First-principles data

## γ-zirconium monohydride, sheared by +2.25% between the [001] and [100] axes
DFT (PBEsol) results
ρ(300 K): 26 uOhm cm

## trigonal PdAgSnSb [P3m1]
DFT (PBEsol) results
ρ(300 K): 14 uOhm cm